DFT results

compound & symmetry & case & method & remark & result \\
\hline
hexagonal GaInO$_{3}$ & P6$_{3}$/mmc & -2.25% [11$\bar{2}$0] uniaxial strain, lateral dimensions fixed & r2SCAN & without LO-TO splitting & ω$_{max}$(Γ) 690 cm⁻¹ \\
zinc-blende Sn$_{0.5}$Ge$_{0.5}$ & - & - & HSE06 & - & density of states within about 0.2 eV of the Fermi energy 0.006 states/eV per atom \\
BiGaO$_{6}$S & P312 & - & PBEsol & without LO-TO splitting & ω$_{max}$(Γ) 731 cm⁻¹ \\
LaScSi & P4/nmm & - & PET-OMAD-S (machine-learned potential) & - & mean atomic volume 24.3 Å3/atom \\
AgCs$_{4}$Cu$_{3}$Po$_{4}$ & I$\bar{4}$2m & - & r2SCAN & - & average electron effective mass 0.21 m0 \\
AuCu$_{4}$Sb & F$\bar{4}$3m & - & PET-OMat-S (machine-learned potential) & - & B$_{0}$ 118 GPa \\
CuLaY & Cmcm & - & PBEsol & - & density of states within about 0.2 eV of the Fermi energy 1.284 states/eV per atom; arithmetic mean of the Voigt and Reuss shear moduli 17.22 GPa; polycrystalline Young's modulus (Hill) 46.00 GPa; Poisson's ratio (Hill) 0.335; longitudinal wave velocity of the polycrystalline aggregate 3.352 km s⁻¹; transverse wave speed c$_{T}$ in a polycrystalline solid 1.668 km s⁻¹ \\
HfPtGa2 & Cmcm & - & MACE-MPA-0 (machine-learned potential) & - & B$_{0}$ 160 GPa \\